DFT results

Crystal & Space group & Theory & Result \\
\hline
AgLiO & P63/mmc, No. 194 & MACE-MPA-0 (machine-learned potential) & cell volume per atom 11.7 Å^3/atom \\
Rb2TlSbCl6 & Fm-3m & DFT-PBEsol & calculated smallest valence-to-conduction band gap at the same k-point 1.159 eV \\